| crystal | symmetry | functional | result |
|---|---|---|---|
| Nb2BaO6 | P-31m, #162 | r2SCAN shifted to the HSE06 gap | n(0) 2.00; ion-clamped dielectric constant 4.02; real part of the complex refractive index at 589 nm 2.05; optical birefringence (λ → ∞) 0.087; double refraction for 589 nm light 0.097; Abbe no. 30 |
| Np2UCs3Se6 | C2/m, #12 | r2SCAN+rVV10 shifted to the HSE06 gap | n(0) 2.64; ion-clamped dielectric constant 6.95; real part of the complex refractive index at 589 nm 2.34; optical birefringence (λ → ∞) 0.636; double refraction for 589 nm light 0.256; E_onset (direct absorption, α = 1/μm) 0.98 eV |
| BaMn2O8 | Fddd, #70 | r2SCAN shifted to the HSE06 gap | n(0) 2.20; ion-clamped dielectric constant 4.86; real part of the complex refractive index at 589 nm 2.50; optical birefringence (λ → ∞) 0.506; double refraction for 589 nm light 0.784; E_onset (direct absorption, α = 1/μm) 2.32 eV |
| RaPo | Fm-3m, #225 | r2SCAN+rVV10 shifted to the HSE06 gap | n(0) 2.47; ion-clamped dielectric constant 6.10; real part of the complex refractive index at 589 nm 2.84; E_onset (direct absorption, α = 1/μm) 2.25 eV; computed optical absorption onset relative to Eg 0.04 eV; E_onset (direct absorption, α = 10/μm) 2.55 eV |
| BiNa3O3 | I-43m, #217 | r2SCAN shifted to the HSE06 gap | n(0) 1.89; ion-clamped dielectric constant 3.56; real part of the complex refractive index at 589 nm 1.96; Abbe no. 16; E_onset (direct absorption, α = 1/μm) 4.18 eV; computed optical absorption onset relative to Eg 0.05 eV |
| NaCsSbCl6 | P312, #149 | r2SCAN+rVV10 shifted to the HSE06 gap | n(0) 1.77; ion-clamped dielectric constant 3.12; real part of the complex refractive index at 589 nm 1.79; optical birefringence (λ → ∞) 0.038; double refraction for 589 nm light 0.022; E_onset (direct absorption, α = 1/μm) 1.01 eV |
| RbBa2(N3)5 | P2/c | r2SCAN shifted to the HSE06 gap | n(0) 1.87; ion-clamped dielectric constant 3.50; real part of the complex refractive index at 589 nm 1.92; optical birefringence (λ → ∞) 0.195; double refraction for 589 nm light 0.214; Abbe no. 25 |
| C13H18BF4NO2 | P2_1, #4 | r2SCAN+rVV10 shifted to the HSE06 gap | n(0) 1.61; ion-clamped dielectric constant 2.58; real part of the complex refractive index at 589 nm 1.63; optical birefringence (λ → ∞) 0.099; double refraction for 589 nm light 0.112; Abbe no. 37 |